Computed values

CH3CHC adsorbed on Rh(100)
functional: rev-vdW-DF2
nearest-neighbour C_ads–Rh_surf distance: 2.10 Å
longest intra-adsorbate C-C bond length: 1.51 Å
C-H bond length of the adsorbed species: 1.10 Å